First-principles data

PBEsol on r2SCAN+rVV10 geometries run on unsupported 6-cation-layer (001) slab cleaved from ferroelectric o-Hf0.5Zr0.5O2 (Pca21), polar along c, Hf and Zr alternating plane by plane, 1×2 supercell, 2 OH⁻ added to the positive end and 2 H⁺ added to the negative end of the polarization, 2 Nd replacing Hf and 1 missing O per 53 Å² cell, dopants placed in the middle layers (remark: not checked against measurements; the doped film is only metastable; includes a rearrangement of a face; sensitive to the arrangement of H; its sign can depend on which middle layer the dopants took) finished: change on doping in the vacuum-level step (polarization's positive face minus polarization's negative face) = -1.11 eV
r2SCAN+rVV10 run on isolated slab with 6 metal-atom layers built from bulk P21/c HfO2 in the (-111) orientation, 2 H2O on each face, 2 Gd_Hf + 1 V_O per 44 Å² cell, dopants in the subsurface cation layer (remark: not checked against measurements; sensitive to the arrangement of H) finished: change on doping in the vacuum-level step (face near the dopants minus far face) = -0.35 eV
r2SCAN+rVV10 run on isolated slab with 6 metal-atom layers built from bulk P21/c Hf0.5Zr0.5O2 in the (001) orientation, Hf and Zr in alternate planes, 2×1 cell, bare, doped with 1 Ce for Hf per 53 Å² cell, dopants in the middle layers (remark: not checked against measurements; its sign can depend on which middle layer the dopants took) finished: change on doping in the vacuum-level step (face with the higher vacuum level before doping minus face with the lower vacuum level before doping) = 0.02 eV
r2SCAN+rVV10 run on a free-standing (111) film of 6 cation layers cut from polar orthorhombic (Pca21) HfO2, polar axis c, 1×2 cell, with 2 × (OH⁻ added on the positive face and H⁺ added on the negative face), doped with 2 La for Hf and 1 O vacancy per 90 Å² cell, dopants in the outermost cation layer at the polarization's positive face (remark: not checked against measurements; sensitive to the arrangement of H) finished: change on doping in the vacuum-level step (polarization's positive face minus polarization's negative face) = -0.26 eV
r2SCAN on r2SCAN+rVV10 geometries run on a free-standing (0001) film of 7 cation layers cut from wurtzite (P63mc) AlN, 2×2 cell, with 3 × (OH⁻ added on the positive face and H⁺ added on the negative face), doped with 1 In for Al per 33 Å² cell, dopants in the middle layers (remark: not checked against measurements; sensitive to the arrangement of H; its sign can depend on which middle layer the dopants took) finished: change on doping in the vacuum-level step (polarization's positive face minus polarization's negative face) = -0.24 eV
r2SCAN on r2SCAN+rVV10 geometries run on free-standing Hf0.5Zr0.5O2 slab (parent phase: tetragonal P42/nmc, orientation: (101), cation layers: 6), indexed on a 3.6 × 3.6 × 5.2 Å cell, Hf and Zr in alternate planes, with 2 H2O taken up on each face, doped with 2 N for O and 1 O vacancy per 45 Å² cell, dopants in the middle layers (remark: not checked against measurements; sensitive to the arrangement of H; its sign can depend on which middle layer the dopants took) finished: change on doping in the vacuum-level step (face with the higher vacuum level before doping minus face with the lower vacuum level before doping) = -0.62 eV
PBEsol on r2SCAN+rVV10 geometries run on isolated slab with 6 metal-atom layers built from bulk P21/c ZrO2 in the (-111) orientation, with 2 H2O taken up on each face, doped with 2 N for O and 1 O vacancy per 44 Å² cell, dopants in the second cation layer (remark: not checked against measurements; sensitive to the arrangement of H) finished: change on doping in the vacuum-level step (face near the dopants minus far face) = 0.21 eV
r2SCAN on r2SCAN+rVV10 geometries run on free-standing wz-ZnO(0001) (bulk space group P6_3mc, thickness of 7 cation layers), 2×2 cell, with 2 × (OH⁻ added on the positive face and H⁺ added on the negative face), doped with 1 Ga for Zn and 1 N for O per 36 Å² cell, dopants in the outermost cation layer at the polarization's positive face (remark: not checked against measurements; sensitive to the arrangement of H) finished: change on doping in the vacuum-level step (polarization's positive face minus polarization's negative face) = 1.08 eV
PBEsol on r2SCAN+rVV10 geometries run on free-standing ZrO2 slab (parent phase: tetragonal P42/nmc, orientation: (101), cation layers: 6), indexed on a 3.6 × 3.6 × 5.2 Å cell, with 2 H2O taken up on each face, doped with 1 La for Zr and 1 interstitial H per 45 Å² cell, dopants in the outermost cation layer (remark: not checked against measurements; includes a lasting rearrangement of the host; sensitive to the arrangement of H) finished: change on doping in the vacuum-level step (face near the dopants minus far face) = -0.47 eV
PBEsol on r2SCAN+rVV10 geometries run on a free-standing (0001) film of 7 cation layers cut from wurtzite (P63mc) GaN, 2×2 cell, with 3 × (OH⁻ added on the positive face and H⁺ added on the negative face), doped with 1 Y for Ga per 35 Å² cell, dopants in the middle layers (remark: not checked against measurements; sensitive to the arrangement of H; its sign can depend on which middle layer the dopants took) finished: change on doping in the vacuum-level step (polarization's positive face minus polarization's negative face) = -0.08 eV
PBEsol on r2SCAN+rVV10 geometries run on a free-standing (001) film of 6 cation layers cut from monoclinic (P21/c) Hf0.5Zr0.5O2, Hf and Zr in alternate planes, 2×1 cell, bare, doped with 1 La for Hf and 1 F for O per 53 Å² cell, dopants in the middle layers (remark: not checked against measurements; its sign can depend on which middle layer the dopants took) finished: change on doping in the vacuum-level step (face with the higher vacuum level before doping minus face with the lower vacuum level before doping) = -0.05 eV
r2SCAN on r2SCAN+rVV10 geometries run on free-standing HfO2 slab (parent phase: tetragonal P42/nmc, orientation: (101), cation layers: 6), indexed on a 3.6 × 3.6 × 5.2 Å cell, with 2 H2O taken up on each face, doped with 1 Si for Hf per 45 Å² cell, dopants in the second cation layer at the face with the lower vacuum level before doping (remark: not checked against measurements; sensitive to the arrangement of H) finished: change on doping in the vacuum-level step (face with the higher vacuum level before doping minus face with the lower vacuum level before doping) = 0.72 eV
LDA on r2SCAN+rVV10 geometries run on a free-standing (001) film of 6 cation layers cut from polar orthorhombic (Pca21) ZrO2, polar axis c, 1×2 cell, with 2 × (OH⁻ added on the positive face and H⁺ added on the negative face), doped with 1 Ca for Zr and 1 O vacancy per 53 Å² cell, dopants in the middle layers (remark: not checked against measurements; includes a rearrangement of a face; sensitive to the arrangement of H; its sign can depend on which middle layer the dopants took) finished: change on doping in the vacuum-level step (polarization's positive face minus polarization's negative face) = -1.23 eV
r2SCAN on r2SCAN+rVV10 geometries run on unsupported 6-cation-layer (001) slab cleaved from ferroelectric o-Hf0.5Zr0.5O2 (Pca21), polar along c, Hf and Zr alternating plane by plane, 1×2 supercell, 2 OH⁻ added to the positive end and 2 H⁺ added to the negative end of the polarization, 2 Sm replacing Hf and 1 missing O per 53 Å² cell, dopants placed in the middle layers (remark: not checked against measurements; the doped film is only metastable; includes a rearrangement of a face; sensitive to the arrangement of H; its sign can depend on which middle layer the dopants took) finished: change on doping in the vacuum-level step (polarization's positive face minus polarization's negative face) = -1.14 eV
r2SCAN+rVV10 run on unsupported 6-cation-layer (111) slab cleaved from ferroelectric o-Hf0.5Zr0.5O2 (Pca21), polar axis c, Hf and Zr in alternate planes, with 1 × (OH⁻ added on the positive face and H⁺ added on the negative face), doped with 1 Ge for Hf per 45 Å² cell, dopants in the outermost cation layer at the polarization's positive face (remark: not checked against measurements; sensitive to the arrangement of H) finished: change on doping in the vacuum-level step (polarization's positive face minus polarization's negative face) = 1.13 eV